Simulation summary

Task: estimate the DFT-r2SCAN result for P substituting for Te (site 1 of 5) in monoclinic ZnCd5SeTe5 (space group Cm, No. 8) (1 out of 15).
Answer: calculated widest gap near the Fermi level 0.960 eV and calculated gap between filled and empty levels 0.000 eV